C₁₁H₈Cl₂N₂OZn (C2/c) was studied in r2SCAN+rVV10 shifted to the HSE06 gap, where its refractive index in the long-wavelength limit equals 1.77, its ε_∞ equals 3.13, its real refractive index (589 nm) equals 1.81, its long-wavelength refractive-index anisotropy equals 0.243, its optical anisotropy Δn (589 nm) equals 0.266 and its Abbe number (ν_d) equals 26. Within r2SCAN+U shifted to the HSE06 gap, the rubidium uranium chloride RbUCl₄ (C2/c) is found to have a refractive index in the long-wavelength limit of 2.43, an ε_∞ of 5.90, a long-wavelength refractive-index anisotropy of 1.660, an optical anisotropy Δn (589 nm) of 0.982, a threshold energy for direct absorption of 1 per micrometer of 0.89 eV and a calculated absorption onset energy minus bandgap of 0.00 eV. CH₅PO₃N₂ (P1̄) was studied in r2SCAN+rVV10 shifted to the HSE06 gap, where its refractive index in the long-wavelength limit equals 1.65, its ε_∞ equals 2.71, its real refractive index (589 nm) equals 1.67, its long-wavelength refractive-index anisotropy equals 0.238, its optical anisotropy Δn (589 nm) equals 0.254 and its Abbe number (ν_d) equals 49. Within r2SCAN+rVV10 shifted to the HSE06 gap, Rb2TiI6 (Fm-3m) is found to have a refractive index in the long-wavelength limit of 2.33, an ε_∞ of 5.43, a real refractive index (589 nm) of 3.52, a threshold energy for direct absorption of 1 per micrometer of 1.84 eV, a calculated absorption onset energy minus bandgap of 0.12 eV and a threshold energy for direct absorption of 10 per micrometer of 2.12 eV. Within r2SCAN+rVV10 shifted to the HSE06 gap, C₈H₂₄InPSi₂ (P1̄) is found to have a refractive index in the long-wavelength limit of 1.73, an ε_∞ of 2.99, a real refractive index (589 nm) of 1.76, a long-wavelength refractive-index anisotropy of 0.013, an optical anisotropy Δn (589 nm) of 0.014 and an Abbe number (ν_d) of 30. the strontium nickel zirconium oxide Sr₂NiZrO₆ (Fm3̄m) was studied in r2SCAN+U shifted to the HSE06 gap, where its refractive index in the long-wavelength limit equals 2.42, its ε_∞ equals 5.86, its real refractive index (589 nm) equals 2.68, its threshold energy for direct absorption of 1 per micrometer equals 2.72 eV, its calculated absorption onset energy minus bandgap equals 0.47 eV and its threshold energy for direct absorption of 10 per micrometer equals 2.82 eV. Within r2SCAN shifted to the HSE06 gap, the calcium titanium oxide CaTi₄O₉ (P4/n) is found to have a refractive index in the long-wavelength limit of 2.02, an ε_∞ of 4.09, a real refractive index (589 nm) of 2.07, a long-wavelength refractive-index anisotropy of 0.253, an optical anisotropy Δn (589 nm) of 0.266 and an Abbe number (ν_d) of 33. Within r2SCAN shifted to the HSE06 gap, LiAg(NO₃)₂ (C2/c) is found to have a refractive index in the long-wavelength limit of 1.76, an ε_∞ of 3.09, a real refractive index (589 nm) of 1.80, a long-wavelength refractive-index anisotropy of 0.385, an optical anisotropy Δn (589 nm) of 0.425 and an Abbe number (ν_d) of 23. Within r2SCAN shifted to the HSE06 gap + SOC, FrScPo₂ (P6₃/mmc) is found to have a refractive index in the long-wavelength limit of 3.15, an ε_∞ of 9.95, a real refractive index (589 nm) of 2.94, a long-wavelength refractive-index anisotropy of 0.256, an optical anisotropy Δn (589 nm) of 0.076 and a threshold energy for direct absorption of 1 per micrometer of 0.89 eV. Within r2SCAN+rVV10 shifted to the HSE06 gap, Pr(HSeO₃)(SeO₃) (Pca2₁) is found to have a refractive index in the long-wavelength limit of 1.86, an ε_∞ of 3.46, a real refractive index (589 nm) of 1.89, a long-wavelength refractive-index anisotropy of 0.063, an optical anisotropy Δn (589 nm) of 0.067 and an Abbe number (ν_d) of 40. Within r2SCAN+rVV10 shifted to the HSE06 gap, FrPdH (Cmcm) is found to have a refractive index in the long-wavelength limit of 2.37, an ε_∞ of 5.61, a real refractive index (589 nm) of 2.81, a long-wavelength refractive-index anisotropy of 0.182, an optical anisotropy Δn (589 nm) of 0.617 and a threshold energy for direct absorption of 1 per micrometer of 1.98 eV. the rubidium palladium sulfide Rb₂Pd₃S₄ (Fmmm) was studied in r2SCAN shifted to the HSE06 gap, where its refractive index in the long-wavelength limit equals 2.49, its ε_∞ equals 6.21, its real refractive index (589 nm) equals 2.83, its long-wavelength refractive-index anisotropy equals 0.013, its optical anisotropy Δn (589 nm) equals 0.183 and its threshold energy for direct absorption of 1 per micrometer equals 2.34 eV.